a free-standing (100) film of 6 cation layers cut from polar orthorhombic (Pca21) ZrO2, polar axis c, with 1 × (O replaced by 2 F) on each face per 26 Å² cell | r2SCAN+rVV10 (remark: not checked against measurements) | mean Bader charge of the cations in cation layer 1, counted inward from the surface and averaged over the two faces: 2.69 e | mean Bader charge of the cations in cation layer 2, counted inward from the surface and averaged over the two faces: 2.68 e | mean Bader charge of the cations in cation layer 3, counted inward from the surface and averaged over the two faces: 2.68 e